compound & symmetry & method & remark & result \\
\hline
GaIn$_{3}$As$_{3}$Sb & No. 8 & PBEsol & - & polycrystalline shear modulus in the Voigt-Reuss-Hill approximation 27.43 GPa; VRH-averaged elastic modulus E 70.47 GPa; isotropic Poisson ratio (VRH) 0.285; empirical Vickers hardness estimate 4.142 GPa; isotropic aggregate V$_{P}$ 4.036 km/s; transverse wave speed c$_{T}$ in a polycrystalline solid 2.215 km/s \\
MoCoAl$_{2}$ & No. 123 & SevenNet-l3i5 (machine-learned potential) & not the ground state; doubtful: it relaxed to a cell whose proportions differ from the given one's by over 8% & polycrystalline shear modulus in the Voigt-Reuss-Hill approximation 49.35 GPa; VRH-averaged elastic modulus E 134.6 GPa; elastic constant C$_{11}$ 248.2 GPa; elastic constant C$_{12}$ 100.8 GPa; elastic constant C$_{13}$ 157.2 GPa; elastic constant C$_{33}$ 167.2 GPa \\
GaAsSiSe & No. 156 & SevenNet-l3i5+D3(BJ) (machine-learned potential) & - & polycrystalline shear modulus in the Voigt-Reuss-Hill approximation 19.21 GPa; VRH-averaged elastic modulus E 49.44 GPa; elastic constant C$_{11}$ 104.7 GPa; elastic constant C$_{12}$ 43.82 GPa; elastic constant C$_{13}$ 19.23 GPa; elastic constant C$_{33}$ 35.69 GPa \\
MgPb$_{4}$S$_{5}$ & No. 166 & MACE-MPA-0 (machine-learned potential) & - & polycrystalline shear modulus in the Voigt-Reuss-Hill approximation 23.91 GPa; VRH-averaged elastic modulus E 62.39 GPa; elastic constant C$_{11}$ 76.79 GPa; elastic constant C$_{12}$ 36.77 GPa; elastic constant C$_{13}$ 42.31 GPa; elastic constant C$_{33}$ 83.49 GPa \\
Ba$_{2}$SrNa & No. 99 & PET-MAD-S 1.6 (machine-learned potential) & - & polycrystalline shear modulus in the Voigt-Reuss-Hill approximation 6.19 GPa; VRH-averaged elastic modulus E 14.90 GPa; elastic constant C$_{11}$ 16.49 GPa; elastic constant C$_{12}$ 2.73 GPa; elastic constant C$_{13}$ 6.10 GPa; elastic constant C$_{33}$ 12.53 GPa \\
CaGaAsO & P63mc & SevenNet-0 (machine-learned potential) & - & polycrystalline shear modulus in the Voigt-Reuss-Hill approximation 25.16 GPa; VRH-averaged elastic modulus E 64.12 GPa; elastic constant C$_{11}$ 85.88 GPa; elastic constant C$_{12}$ 32.44 GPa; elastic constant C$_{13}$ 27.75 GPa; elastic constant C$_{33}$ 79.52 GPa \\
Y$_{2}$TiAl$_{9}$ & No. 164 & PET-OMAD-S (machine-learned potential) & - & polycrystalline shear modulus in the Voigt-Reuss-Hill approximation 55.41 GPa; VRH-averaged elastic modulus E 135.3 GPa; maximum zone-centre phonon frequency ω$_{max}$ of the modelled cell 328.1 cm-1; E$_{mix}$ (ref. YAl$_{3}$ and TiAl$_{3}$, both Pm-3m) 23.31 meV/atom; isotropic Poisson ratio (VRH) 0.221; isotropic aggregate V$_{P}$ 6.497 km/s \\
Hf$_{5}$Au & No. 123 & MACE-MPA-0 (machine-learned potential) & - & polycrystalline shear modulus in the Voigt-Reuss-Hill approximation 42.75 GPa; VRH-averaged elastic modulus E 114.7 GPa; elastic constant C$_{11}$ 185.4 GPa; elastic constant C$_{12}$ 75.06 GPa; elastic constant C$_{13}$ 107.0 GPa; elastic constant C$_{33}$ 140.6 GPa \\
YInOSe$_{2}$ & No. 129 & PBEsol & - & polycrystalline shear modulus in the Voigt-Reuss-Hill approximation 33.19 GPa; VRH-averaged elastic modulus E 87.08 GPa; isotropic Poisson ratio (VRH) 0.312; isotropic aggregate V$_{P}$ 4.478 km/s; transverse wave speed c$_{T}$ in a polycrystalline solid 2.341 km/s \\
Na4Br3F & Pm-3m & PBEsol & - & polycrystalline shear modulus in the Voigt-Reuss-Hill approximation 13.55 GPa; VRH-averaged elastic modulus E 34.10 GPa; maximum zone-centre phonon frequency ω$_{max}$ of the modelled cell 196.6 cm-1; isotropic Poisson ratio (VRH) 0.258; isotropic aggregate V$_{P}$ 3.665 km/s; transverse wave speed c$_{T}$ in a polycrystalline solid 2.094 km/s \\
SrAuP & No. 187 & PET-MAD-S 1.6 (machine-learned potential) & - & polycrystalline shear modulus in the Voigt-Reuss-Hill approximation 41.05 GPa; VRH-averaged elastic modulus E 101.6 GPa; elastic constant C$_{11}$ 145.9 GPa; elastic constant C$_{12}$ 44.98 GPa; elastic constant C$_{13}$ 32.52 GPa; elastic constant C$_{33}$ 88.28 GPa \\
MgIrCu$_{2}$ & No. 123 & PET-OMat-S (machine-learned potential) & - & polycrystalline shear modulus in the Voigt-Reuss-Hill approximation 58.53 GPa; VRH-averaged elastic modulus E 154.2 GPa; elastic constant C$_{11}$ 177.7 GPa; elastic constant C$_{12}$ 118.5 GPa; elastic constant C$_{13}$ 123.1 GPa; elastic constant C$_{33}$ 179.7 GPa \\
Ba2Sb & Fm-3m & PET-OMat-S (machine-learned potential) & - & polycrystalline shear modulus in the Voigt-Reuss-Hill approximation 11.11 GPa; VRH-averaged elastic modulus E 28.61 GPa; elastic constant C$_{11}$ 44.13 GPa; elastic constant C$_{12}$ 11.59 GPa; elastic constant C$_{44}$ 8.57 GPa; isotropic Poisson ratio (VRH) 0.287 \\
LaRhCo2 & R-3m & SevenNet-0 (machine-learned potential) & - & polycrystalline shear modulus in the Voigt-Reuss-Hill approximation 28.04 GPa; VRH-averaged elastic modulus E 77.17 GPa; elastic constant C$_{11}$ 205.6 GPa; elastic constant C$_{12}$ 132.9 GPa; elastic constant C$_{13}$ 56.39 GPa; elastic constant C$_{33}$ 113.7 GPa \\
Zr$_{2}$ZnC & No. 194 & SevenNet-0 (machine-learned potential) & - & polycrystalline shear modulus in the Voigt-Reuss-Hill approximation 40.32 GPa; VRH-averaged elastic modulus E 108.0 GPa; elastic constant C$_{11}$ 172.8 GPa; elastic constant C$_{12}$ 77.22 GPa; elastic constant C$_{13}$ 90.48 GPa; elastic constant C$_{33}$ 144.9 GPa \\
AgInGa & No. 46 & PET-OMAD-S (machine-learned potential) & - & polycrystalline shear modulus in the Voigt-Reuss-Hill approximation 12.16 GPa; VRH-averaged elastic modulus E 34.37 GPa; isotropic Poisson ratio (VRH) 0.413; isotropic aggregate V$_{P}$ 3.159 km/s; transverse wave speed c$_{T}$ in a polycrystalline solid 1.217 km/s; θ$_{D}$ from the mean sound velocity 152.1 K \\
Ga$_{4}$BAs$_{5}$ & No. 119 & GFN1-xTB (tight binding) & - & polycrystalline shear modulus in the Voigt-Reuss-Hill approximation 34.32 GPa; VRH-averaged elastic modulus E 88.51 GPa; elastic constant C$_{11}$ 121.2 GPa; elastic constant C$_{12}$ 35.66 GPa; elastic constant C$_{13}$ 51.11 GPa; elastic constant C$_{33}$ 112.7 GPa \\
CdZn$_{5}$SSe$_{5}$ & No. 8 & PET-OMAD-S (machine-learned potential) & - & polycrystalline shear modulus in the Voigt-Reuss-Hill approximation 25.54 GPa; VRH-averaged elastic modulus E 67.27 GPa; isotropic Poisson ratio (VRH) 0.317; isotropic aggregate V$_{P}$ 4.251 km/s; transverse wave speed c$_{T}$ in a polycrystalline solid 2.200 km/s; θ$_{D}$ from the mean sound velocity 258.9 K \\
ordered Hf$_{0.5}$Ti$_{1.5}$Zn & No. 164 & MACE-MPA-0 (machine-learned potential) & - & polycrystalline shear modulus in the Voigt-Reuss-Hill approximation 60.00 GPa; VRH-averaged elastic modulus E 153.0 GPa; elastic constant C$_{11}$ 206.4 GPa; elastic constant C$_{12}$ 86.04 GPa; elastic constant C$_{13}$ 62.91 GPa; elastic constant C$_{33}$ 189.3 GPa \\
Na$_{3}$HCl$_{2}$ & No. 164 & PET-MAD-S 1.6+D3(BJ) (machine-learned potential) & - & polycrystalline shear modulus in the Voigt-Reuss-Hill approximation 16.13 GPa; VRH-averaged elastic modulus E 39.57 GPa; elastic constant C$_{11}$ 44.08 GPa; elastic constant C$_{12}$ 15.84 GPa; elastic constant C$_{13}$ 13.59 GPa; elastic constant C$_{33}$ 43.09 GPa \\
Li$_{2}$ZnSi & No. 216 & PET-OMAD-S (machine-learned potential) & - & polycrystalline shear modulus in the Voigt-Reuss-Hill approximation 40.06 GPa; VRH-averaged elastic modulus E 97.94 GPa; elastic constant C$_{11}$ 86.71 GPa; elastic constant C$_{12}$ 44.88 GPa; elastic constant C$_{44}$ 61.78 GPa; isotropic Poisson ratio (VRH) 0.223 \\
half-Heusler NbIrGe & - & optB88-vdW & - & polycrystalline shear modulus in the Voigt-Reuss-Hill approximation 72.41 GPa; VRH-averaged elastic modulus E 192.3 GPa; elastic constant C$_{11}$ 260.9 GPa; elastic constant C$_{12}$ 148.5 GPa; elastic constant C$_{44}$ 85.80 GPa \\
TiVW$_{6}$ & No. 123 & PBEsol & - & polycrystalline shear modulus in the Voigt-Reuss-Hill approximation 111.3 GPa; VRH-averaged elastic modulus E 294.9 GPa; elastic constant C$_{11}$ 427.9 GPa; elastic constant C$_{12}$ 224.3 GPa; elastic constant C$_{13}$ 193.3 GPa; elastic constant C$_{33}$ 444.5 GPa \\
HfVW & No. 156 & MACE-MPA-0 (machine-learned potential) & - & polycrystalline shear modulus in the Voigt-Reuss-Hill approximation 38.21 GPa; VRH-averaged elastic modulus E 105.8 GPa; elastic constant C$_{11}$ 190.5 GPa; elastic constant C$_{12}$ 143.2 GPa; elastic constant C$_{13}$ 123.7 GPa; elastic constant C$_{33}$ 217.8 GPa \\